Computed values

MgCa<sub>3</sub>O<sub>4</sub> [P4/mmm, no. 123], neutral vacant Ca site (site 2 of 2), 32-atom supercell by revTPSS -> M<sub>tot</sub> per cell 1.939 μ_B, largest atomic spin magnetic moment 0.492 μ_B
Cu<sub>13</sub>Au<sub>2</sub> [P-1, no. 2], Pd replacing Au, 1-in-4 replacement by HSE06 -> ΔE<sub>sub</sub> -0.4 eV
Ba2CuF6 [Cmce], neutral F vacancy (5-fold site), 36-atom cell by r2SCAN -> M<sub>tot</sub> per cell 3 μ_B, largest atomic spin magnetic moment 0.732 μ_B
Zr<sub>5</sub>Te<sub>3</sub>S [Cm, no. 8] by r2SCAN -> average volume per atom 24 Å^3/atom
Al<sub>5</sub>Cu (110) [Pmmm, no. 47], d<sub>slab</sub> = 6.7 Å by r2SCAN -> vacuum work function 4.0 eV
Sr4Sb2N [I4/mmm] by HSE06 -> calculated bandgap 0.0 eV
Au<sub>5</sub>CaGe<sub>2</sub> [Immm, no. 71] by HSE06 -> D(E) averaged from about 0.4 eV below to about 0.4 eV above E<sub>F</sub> 0.270 states/eV per atom
AuPtNb (001) [Cmcm, no. 63], d<sub>slab</sub> = 11.6 Å by PBEsol+DMFT -> long-time d-shell moment in the paramagnet (maximum over sites) 0.268 μ_B, maximum instantaneous local moment of a d shell 1.796 μ_B, mass enhancement factor 1.108
In<sub>3</sub>Zn<sub>2</sub> (100) [P4/mbm, no. 127], d<sub>slab</sub> = 14.4 Å by HSE06 -> calculated bandgap 0.0 eV
RuMo<sub>2</sub>NbN<sub>4</sub> [P3m1, no. 156], neutral Ru antisite on the Mo site (site 2 of 2), 32 atoms per supercell, pure elements as reference by r2SCAN -> defect formation energy 2.0 eV
Ga<sub>4</sub>Cu<sub>2</sub>YCa [Amm2, no. 38] by r2SCAN -> average volume per atom 18 Å^3/atom
GeGa<sub>2</sub>O<sub>4</sub> [Ama2, no. 40], H replacing O (site 1 of 3), 1-in-24 replacement by r2SCAN -> ΔE<sub>sub</sub> 4.6 eV